First-principles data

Compound & Space group & System & Theory & Result \\
\hline
YSc$_{4}$AlN$_{6}$ & Pm & under +1.2% shear between [001] and [010] & PBEsol & mean nearest-neighbour distance 2.179 Å; shortest Al–neighbor distance in the first coordination shell 2.100 Å; maximum distance from Al to its first-shell neighbors 2.180 Å \\
YSc$_{2}$N$_{3}$ & C2/m & ε$_{biax}$ = +1% in the (100) plane & r²SCAN & unit-cell parameter a 17.02 Å; cell length b 3.318 Å; lattice parameter c 5.750 Å; theoretical density 4.800 g cm⁻³; mean nearest-neighbour distance 2.302 Å; shortest N–neighbor distance in the first coordination shell 2.286 Å \\